Calculated properties

With DFT (PBEsol), we obtain for Ti2FeRuAl4 [P-4m2] a TiRuAl2–TiFeAl2 mixing energy (F-43m endmembers as reference) of 2.432 meV per atom.